Task: estimate the r2SCAN result for O_S in 2H-MoS2 (2H polytype, at the measured lattice, charge 0) (remark: such values missed their lab check, which had only other elements).
Answer: initial-state contribution to the Mo 3d XPS binding-energy shift from the pristine crystal, averaged over 3 atoms 2.1 Å from the defect centre 0.25 eV, initial-state ΔBE(S 2p) vs. defect-free crystal (single atom at r = 2.7 Å from defect center) -0.03 eV, initial-state contribution to the S 2p XPS binding-energy shift from the pristine crystal, averaged over 5 atoms 3.1 Å from the defect centre -0.03 eV, initial-state ΔBE(S 2p) vs. defect-free crystal (single atom at r = 3.2 Å from defect center) -0.03 eV, initial-state contribution to the Mo 3d XPS binding-energy shift from the pristine crystal, averaged over 3 atoms 3.8 Å from the defect centre 0.01 eV and initial-state contribution to the S 2p XPS binding-energy shift from the pristine crystal, averaged over 2 atoms 4.0 Å from the defect centre -0.02 eV